[r2SCAN] KLaCu2Sb2 (C2/m): magnetic moment per atom = 0.00 μB/atom
[r²SCAN+rVV10] monoclinic CoTeO4 (P21/c): magnetic moment per atom = 0.00 μB/atom
[r2SCAN] triclinic AlAg2SiO4 (P1): magnetic moment per atom = 0.00 μB/atom
[PBE] FeOCl-type zirconium nitride bromide: magnetic moment per atom = 0.00 μB/atom
[r2SCAN] monoclinic V2CoSe4 (C2/m) (remark: the magnetic order is undecided): magnetic moment per atom = 0.00 μB/atom
[r2SCAN] hexagonal Mn2K7O6Br3 (P-6): magnetic moment per atom = 0.00 μB/atom
[r2SCAN] orthorhombic AlZr3N (Cmcm): magnetic moment per atom = 0.00 μB/atom
[r²SCAN+rVV10] NaAs (P212121): magnetic moment per atom = 0.00 μB/atom